Computed values

At the HISS+SOC level, Ga<sub>3</sub>Al<sub>4</sub>N<sub>7</sub> (R3m) shows a calculated minimum vertical band gap of 4.841 eV.
According to HSE06, RbKLi<sub>2</sub>Se<sub>2</sub> (P4mm) (-3% biaxial strain in the (110) plane) has a calculated minimum vertical band gap of 3.587 eV.
According to LAK, Cd<sub>4</sub>HgSe<sub>5</sub> (R3m) (at 8 GPa) has a calculated minimum vertical band gap of 1.023 eV.
At the DD-r²SCANH level, Ag<sub>2</sub>WSe<sub>4</sub> (I-42m) shows a calculated minimum vertical band gap of 2.246 eV.
According to r²SCAN, Al<sub>4</sub>P<sub>3</sub>Sb (I-42m) (on the lattice of Ga4P3Sb) has a calculated minimum vertical band gap of 1.490 eV.
At the HSEsol level, In<sub>2</sub>Ga<sub>5</sub>As<sub>7</sub> (R3m) shows a calculated minimum vertical band gap of 0.727 eV and a hole effective mass (harmonic mean over directions) of 0.162 m_0.
At the WC level, In<sub>2</sub>O<sub>3</sub> (P31c) (remark: doubtful: the gap is so narrow that the bands may be crossed or inverted) shows a calculated minimum vertical band gap of 0.127 eV. In experiments on In2O3 (bixbyite, Ia-3), the band gap is 2.9 eV.
At the B3LYP level, Sn2PtSSe5 (P3m1) shows a calculated minimum vertical band gap of 1.941 eV.